Q: What does r2SCAN+U give for TlFe2SnO6 (space group P1)?
A: The product of resistivity and electron mean free path along the least favourable axis is 779 ×10⁻¹⁶ Ω m² and the transport spin polarization Pt is -32 %.